Simulation summary

When a (100)-oriented PdGeBi surface (space group C2/m) (8.8 Å thick film) is calculated with optPBE-vdW, the E_vac − E_F is 4.43 eV.
We ran HSE06 on Y4PoTe3 (space group Pm-3m) and found that its average volume per atom is 29.5 Å3/atom.
We ran MS1 on Al2GaPSb2 (space group Imm2) and found that its hole effective mass (harmonic mean over directions) is 0.206 m₀.
When ScSCl (space group Pmmn) is calculated with PBEsol, the calculated minimum direct band gap is 1.957 eV.